Computed values

Task: estimate the RPBE result for 5-atom tungsten cluster on the (110) surface of molybdenum (lowest-energy isomer identified, without surface reaction) (remark: the same calculation in r2SCAN+rVV10 missed its lab check).
Answer: binding energy per atom against isolated adatoms (positive if bound) 0.49 eV, energy to detach one atom as an isolated adatom 0.44 eV, energy per atom relative to the bulk metal 1.08 eV, binding energy per atom against free atoms (positive if bound) 6.57 eV and energy to split into adsorbed clusters of 3 and 2 atoms 0.99 eV

Task: estimate the PBEsol result for Ce-doped t-HfO2 (P42/nmc, 6.25% Ce on cation sites) (epitaxially strained to the (001) plane of the polar phase at -1% biaxial strain, in its own lowest-energy orientation, single Hf30Ce2O64 SQS) (remark: the same calculation in r2SCAN+rVV10 missed its lab check).
Answer: mean static permittivity (at fixed strain) 61.9, static permittivity normal to the film (at fixed strain, with its fourfold axis in the film's plane) 87.5, lowest principal static permittivity (at fixed strain) 19.5, middle principal static permittivity (at fixed strain) 78.3 and highest principal static permittivity (at fixed strain) 87.7

Task: estimate the PBE0-D3(BJ)/SMD//B3LYP-D4 with 12 explicit outer waters result for the dissociation of aqueous [FeF(H2O)5]²⁺ into [FeF(OH)(H2O)4]⁺ and H⁺ (remark: the same calculation in ωB97M-V/SMD missed its lab check; the method's mean absolute error on like measurements is 2.2 log units).
Answer: pKa at 25 °C 0.9

Task: estimate the ωB97X-D3(BJ) result for gaseous NbO(OMe)⁻ (quartet, anion of: methoxooxoniobium) (remark: a ground state's spin is unsure).
Answer: shortest Nb-O distance (center to ligand) 1.740 Å, longest Nb-O distance (center to ligand) 2.004 Å and O-Nb-O angle 133 degrees

Task: estimate the r²SCAN+rVV10 result for a substrate-free HfO2 film 6 cation layers thick, cut parallel to the (110) plane of the tetragonal P42/nmc crystal (hkl for a 3.6 × 3.6 × 5.2 Å cell, 2×1 in-plane cell, bare, symmetry enforced) (remark: this method missed its lab check; keeps its phase only while its symmetry is held).
Answer: change from the bulk in the spacing between cation layers 1 and 2 (counted from the surface, mean of both faces) 2.4 %, change from the bulk in the spacing between cation layers 2 and 3 (counted from the surface, mean of both faces) 1.2 % and change from the bulk in the spacing between cation layers 3 and 4 (counted from the surface, mean of both faces) 0.7 %

Q: What does r²SCAN+rVV10 give for SiH3(NiPr2) adsorbate on hydroxylated rutile SnO2(110) with surface densities of 4.7 nm⁻² terminal OH and 4.7 nm⁻² bridging OH (associative (non-dissociative) adsorption at 0.78 nm⁻²) (remark: not checked against measurements; depends on the slab's thickness; at best metastable, as a reacted form is lower in r2SCAN+rVV10)?
A: The adsorption energy (negative if bound) is -0.63 eV.

Q: What does HSE06 give for Pd on Si's site in zinc-blende SiGe (space group F-43m) (an ordered alloy, net spin 0 μB at charge 0 and 1 μB at charge -1) (remark: the same atoms are lower as another defect; the spin is unsure; such energies were too low in their lab check)?
A: The vertical emission energy if radiative (electron capture at charge 0) is 0.23 eV, the vertical photoionization energy (electron release from charge -1) is 0.53 eV, the vertical emission energy if radiative (hole capture at charge -1) is 0.56 eV and the vertical photoionization energy (hole release from charge 0) is 0.86 eV.

Task: estimate the HSE06 result for a Si dangling bond (backed by two Si and one Ge, a model of the Pb1 centre) near the interface of Si0.75Ge0.25(001)/SiO2 interface with Si0.75Ge0.25 pseudomorphically strained to Si (1.0 Å into the Si0.75Ge0.25 from interface 1, total charge +1, reaction: Si-H + H in a bond of the channel → bare Si + H2) (remark: one path at one site in one model; the H2 is bound to the site; this method missed its lab check).
Answer: reverse barrier 0.50 eV